transition-state theory on r2SCAN+rVV10 predicts that the reaction O-H* + Hf(NO3)4 → O-Hf(NO3)3* + HNO3 on amorphous SiO<sub>2</sub> with 4.1×10¹⁴ OH/cm² (1.45 nm² supercell, gas pressure 10 Pa) (remark: not checked against measurements; one patch of a glass that a learned potential made; the slab has a lower form) has an Arrhenius activation energy of the gaseous product's desorption step, 250 °C of 0.63 eV, a log10 A (s⁻¹) for desorption of the gaseous product at 250 °C of 18.0 and a decadic logarithm of the rate constant for release of the gaseous product from the surface in s⁻¹ at 250 °C of 11.9.